| crystal | system | theory | remark | Lu segregation energy relative to the film centre, negative when favourable [eV per Lu] |
|---|---|---|---|---|
| isolated slab with 6 metal-atom layers built from bulk ferroelectric Pca21 Hf0.5Zr0.5O2 in the (001) orientation | c polar axis, Hf and Zr ordered in alternate planes, 1×2 lateral cell, 2 pairs of OH⁻ (positive face) and H⁺ (negative face), 2 Lu at Hf sites plus 1 O vacancy per 53 Å² cell, dopants in the surface cation layer of the negative face | r2SCAN+rVV10 | this method missed its lab check; includes a rearrangement of a face with the dopants in the middle | -0.258 |